First-principles data

compound	space group	case	theory	result
ScAuGe	P-62m	-	DFT-r2SCAN	Au quadrupolar coupling constant CQ (absolute value) 123 MHz; highest pure quadrupole resonance frequency of gold 66.5 MHz
Cs₂CaHgSb₂	Ibam	-	r²SCAN+rVV10	electric field gradient (EFG) Vzz at mercury nuclei -7.13 ×10²¹ V/m²; ηQ(Hg) 0.33; Hg quadrupolar coupling constant CQ (absolute value) 66.7 MHz; highest pure quadrupole resonance frequency of mercury 34.0 MHz
Tm(OH)₂Cl	P2₁/m	at 300 K	r²SCAN+rVV10	90% thermal conductivity accumulation frequency at 100 nm grain size 201 1/cm
Ba12SrAu5	Immm	-	DFT-r2SCAN	electric field gradient (EFG) Vzz at strontium nuclei 2.07 ×10²¹ V/m²; ηQ(Sr) 0.55; Sr quadrupolar coupling constant CQ (absolute value) 15.3 MHz; highest pure quadrupole resonance frequency of strontium 2.48 MHz